When the gas-phase dissociation Zr(OiPr) → Zr + OiPr is calculated with ωB97M-V//ωB97X-D3(BJ) (remark: not checked against measurements; an atom's spin-orbit lowering may be too small), the bond strength (BDE, 0 K) is 4.84 eV.
We ran CCSD(T)//ωB97X-D3(BJ) on the gas-phase electron-impact dissociative ionization Ta(OH)4 + e⁻ → OH⁺ + Ta(OH)3 + 2e⁻ (remark: not checked against measurements) and found that its thermochemical onset at 0 K is 17.25 eV.
When a free-standing (110) nanofilm (thickness 0.63 nm) of cubic RuAl in Pm-3m (3 atomic layers thick, top surface covered by an ordered chlorine overlayer at 7.9 atoms nm⁻², T = 300 K, current ∥ [1-10]) is calculated with PBEsol on rescaled r²SCAN geometries (remark: not checked against measurements; functionals differ widely on its moments; the adsorbed atoms are so close that they probably repel and overlap), the G_ball/W is 4.17 G₀/nm, the Sharvin conductance per unit area is 0.511 ×10¹⁵ S/m², the ratio of ballistic conductance per cross-sectional area to that of the bulk is 0.373, the conductivity relative to bulk at the same constant relaxation time is 0.240 and the ballistic conductance relative to the clean film along the same crystal direction is 0.561.
When orthorhombic Ga in Cmce (geometry optimized at the r²SCAN level, axis convention a < c < b) is calculated with LAK + Boltzmann transport with a constant mean free path (remark: the same calculation in r2SCAN missed its lab check; a component's sign depends on the scattering that is assumed; so anisotropic that a polycrystal's value can lie far from the mean), the normal Hall coefficient at 295 K (low field along a, negative for n-type conduction) is -0.473 ×10⁻¹⁰ m³/C, the ordinary RH at 295 K (H ∥ b, low-field limit, negative if electron-like) is 3.27 ×10⁻¹⁰ m³/C, the ordinary Hall coefficient R0 in the low-field limit (T = 295 K, H ∥ c, negative for electrons) is -7.47 ×10⁻¹⁰ m³/C and the ordinary ⟨RH⟩ (295 K, B → 0, orientation average) is -1.56 ×10⁻¹⁰ m³/C.
We ran r²SCAN+rVV10 on AsH3 adsorbed on α-cristobalite SiO2(101) with 4.9 Si-CH3 per nm² (coverage 0.61 per nm², intact) and found that its deformation energy of the surface is 0.00 eV, its adsorbate preparation energy is 0.00 eV, its interaction energy between the distorted adsorbate and distorted surface is -0.18 eV, its adsorption energy contribution from nonlocal vdW correlation is -0.12 eV, its zero-point energy change upon adsorption (ΔZPE) is 0.03 eV and its highest-frequency harmonic mode of the adsorbate is 2216 cm⁻¹.
When a sodium interstitial (Na_i) in GaN is calculated with r2SCAN meta-GGA, the Bader charge on Na for defect charge state q = +1 is 0.79 e.
When a free pair of neutral bromine and lanthanum atoms (lowest electronic state found, head-on collision, vs. center-of-mass energy) is calculated with scalar-relativistic r²SCAN (remark: not checked against measurements; r2SCAN's free La atom has a configuration that isn't the lowest in CCSD(T)), the distance of closest approach at 1 eV is 1.998 Å, the distance of closest approach at 3 eV is 1.927 Å, the distance of closest approach at 10 eV is 1.766 Å, the distance of closest approach at 30 eV is 1.536 Å and the distance of closest approach at 100 eV is 1.229 Å.
When an O atom (bonded to 3 In; 3.35 Å from the defect) at an O vacancy (charge +2; the missing O was bonded to 1 In and 2 Zn; nearest metals Zn at 2.6 Å, Zn at 2.7 Å, In at 3.1 Å, Zn at 3.5 Å and Ga at 3.6 Å) in a-InGaZnO4 (cooling rate 270 K/ps) is calculated with r2SCAN meta-GGA (remark: such values missed their lab check; a learned potential made the glass; includes a lasting rearrangement of the glass), the ¹⁷O quadrupolar coupling constant C_Q is 5.66 MHz and the ηQ is 0.58.